Calculated properties

[transition-state theory on ωB97M-V//r²SCAN+rVV10] bare InP(110), reaction H2 → H* + H* (dissociative adsorption), 1.47 nm² cell (remark: r2SCAN+rVV10 missed its lab check on barriers): common logarithm of the barrier-crossing frequency per free site, in s⁻¹, from the gas at 1 Torr and 100 °C = -16.8, common logarithm of the barrier-crossing frequency per free site, in s⁻¹, from the gas at 1 Torr and 200 °C = -12.4, common logarithm of the barrier-crossing frequency per free site, in s⁻¹, from the gas at 1 Torr and 300 °C = -9.5, common logarithm of the barrier-crossing frequency per free site, in s⁻¹, from the gas at 1 Torr and 400 °C = -7.5
[r²SCAN] monoclinic (P21/c) ZrO2 with Sn on 6.25% of the cation sites, clamped to the polar phase's (001) plane at 0% biaxial strain, in its own lowest orientation, one quasi-random Zr30Sn2O64 cell (remark: not checked against measurements): orientationally averaged static dielectric constant, clamped cell = 20.1, ε_⊥ at constant strain (long axis ∥ film normal, twofold axis in the film plane) = 16.7, average high-frequency dielectric constant ε_∞ = 4.87, smallest principal value of ε_r^S (static) = 16.4, intermediate principal static dielectric constant at constant strain = 21.8, ε_max^S (static, largest principal value) = 22.2
[a mean-field microkinetic model on rev-vdW-DF2 (worse than guessing on published processes)] thermal ALD of Mo on Mo(111) using CpMo(CO)2(η3-C3H5) followed by O₂, doses: 10 Pa for 2 s then 100 Pa for 10 s, with 5 s purges (remark: this model missed its lab check; the growth of metal is probably false, as such processes give oxides; the precursor already loosens a ligand as it lands; the model has no sink for the precursor's carbon, so any that stays limits growth; saturation is unsure, as dense layers rebuild the surface; rests on which adsorbates are assumed to crowd each other; the precursor may go on decomposing, so the real window may end far lower; the film may be impure): bottom of the ALD process temperature window, scan of 50–400 °C = 300 °C
[rev-vdW-DF2] HI adsorbed on Ru(0001) precovered with 1.3 dmpd per nm², 1.59 nm² cell, dmpd: 2,4-dimethylpentadienyl (remark: an adsorbed state may be short-lived): nearest-neighbour I_ads–Ru_surf distance = 2.71 Å, intramolecular I–H bond length of the adsorbed species = 1.75 Å